Calculated properties

Within r2SCAN, a (2-1-13)-oriented surface of Ga1 Nb1 O6 Pb2 [R3] is found to have a surface energy σ of 0.92 J/m2.

Within r2SCAN, a (100)-oriented surface of cubic SrTiO3 is found to have a surface energy σ of 1.34 J/m2.

Within r2SCAN, a (10-11)-oriented surface of Nb2 O12 Sr7 [R32] is found to have a surface energy σ of 1.03 J/m2.

The (0001) surface of SnGeSbTe [R-3m] was studied in r2SCAN+rVV10, where its surface energy σ equals 0.17 J/m2.

Within r2SCAN+rVV10, the (211) surface of Cs2NbI4F2 [I4/mmm] is found to have a surface energy σ of 0.20 J/m2.

The (101) surface of Mg2TeSe [I-42d] was studied in r2SCAN+rVV10, where its surface energy σ equals 0.64 J/m2.

A (10-11)-oriented surface of As1 La7 O48 Sb8 Ti8 [P3] was studied in r2SCAN (remark: may be polar), where its surface energy σ equals 0.98 J/m2.

A (100)-oriented surface of Au1 Se1 Tl1 [Cmcm] was studied in r2SCAN, where its surface energy σ equals 0.14 J/m2.

Within r2SCAN, a (110)-oriented surface of Co2 Fe1 Mn1 [P4/mmm] is found to have a surface energy σ of 2.55 J/m2.

Within r2SCAN, a (112)-oriented surface of Dy1 O4 Pa1 [P42/mmc] is found to have a surface energy σ of 0.97 J/m2.

A (110)-oriented surface of Be1 S3 Zn2 [Cmc21] was studied in r2SCAN+rVV10, where its surface energy σ equals 0.67 J/m2.

A (10-12)-oriented surface of Al2 Cr3 N6 [P6322] was studied in r2SCAN (remark: may be polar), where its surface energy σ equals 2.39 J/m2.